Simulation summary

rev-vdW-DF2 predicts that F on Se's site in free-standing monolayer SnSe (puckered) (remark: a carrier spreads over the cell; its spin or shape changed in this method; a lower bound, as the guest's own compounds aren't counted; not checked against measurements) has an energy of formation when neutral, tin-rich, taking fluorine from F<sub>2</sub> gas of -2.36 eV and an energy of formation when neutral, selenium-rich, taking fluorine from F<sub>2</sub> gas of -1.67 eV.

HSE06 gives free-standing 2H-MoSe<sub>2</sub> monolayer with an adsorbed Zr atom (remark: the same atoms are lower as another defect; not checked against measurements) a neutral defect formation energy (hcp zirconium reference) of 3.69 eV.

r2SCAN+rVV10 predicts that free-standing 2H-MoS<sub>2</sub> monolayer with an adsorbed Ga atom (remark: depends on the cell's size; a carrier spreads over the cell; not checked against measurements) has an E<sub>f</sub>(q = 0), referenced to bulk Ga of 1.52 eV.